DFT results

1. ordered Sn₀.₁Ge₀.₃Si₀.₆ (Imm2), neutral germanium vacancy (site 3 of 3), 30-atom supercell, elemental reference states: DFT-HSE06 (remark: doubtful: it includes the strain energy of another functional's geometry) E_form 1.5 eV
2. Ca4H7F (P-43m): DFT (LDA) (remark: doubtful: it includes the strain energy of another functional's geometry) enthalpy of mixing ΔH_mix from the Fm-3m end members CaF₂ and CaH₂ -1.110 meV/atom
3. SnMo₃S₄Se₄ (P3m1), phosphorus replacing sulfur (site 2 of 4), 1/12 substitution: DFT-HSE06 DOS within ~0.4 eV of EF 0.136 states/eV per atom
4. (110)-oriented ordered Mg₀.₂Cd₀.₈O surface (I4/mmm), thickness t = 4.6 Å: HISS calculated energy gap 2.1 eV
5. RuO₂ (P4₂/mnm), fluorine replacing oxygen, 1/16 substitution: DFT-PBEsol substitutional energy -0.3 eV
6. FeIrGa (P-62m), (10-10) surface, 10.3 Å film: optPBE-vdW E_vac − EF 5.0 eV
7. (110)-oriented NiPt₂CoFe₆ surface (P4mm), thickness t = 7.7 Å: DFT-PBEsol DOS within ~0.2 eV of EF 0.965 states/eV per atom, electron spin polarization in an energy window around EF -44.31 %, maximum local spin moment 3.140 μ_B
8. Pt2AuZn3 (P4/mmm): BEEF-vdW DOS within ~0.2 eV of EF 0.260 states/eV per atom
9. Mo4Rh2AlNi (P4/mmm): DFT-PBEsol mean atomic volume 14 Å^3/atom
10. AgCuAl2Te4 (I-4), S substituting for Te, 1 in 16: SOGGA (remark: doubtful: it includes the strain energy of another functional's geometry) substitutional energy -0.7 eV
11. anti-CdI2-type Ti₂O, silver replacing titanium, 1/18 substitution: TM DOS within ~0.4 eV of EF 0.505 states/eV per atom
12. Mo₃Ta₂S₁₀ (Cm), freestanding sheet, 2-layer-thick film: r2SCAN+D3(BJ) DOS within ~0.2 eV of EF 0.308 states/eV per atom
13. (101)-oriented Rh₅Zr₄Mg surface (P4/mmm), thickness t = 12.7 Å: DFT-r2SCAN average nearest-neighbor distance ⟨dNN⟩ 2.678 angstrom, film thickness (nucleus to nucleus) 12.21 angstrom, minimum distance between any two atoms 2.517 angstrom
14. PbCoIrO₆ (P312), neutral oxygen vacancy, 27-atom simulation cell: DFT-PBEsol DOS within ~0.4 eV of EF 0.672 states/eV per atom, electron spin polarization in an energy window around EF -3.00 %, maximum local spin moment 0.296 μ_B
15. In₄Rh₂Ir, thin (10-11)-oriented layer, ~8 Å thick, indexed on the ordered crystal's axes: DFT-PBEsol DOS within ~0.2 eV of EF 0.645 states/eV per atom
16. Hf₂TaS₄Se₂ (Cm): optB88-vdW mean atomic volume 22 Å^3/atom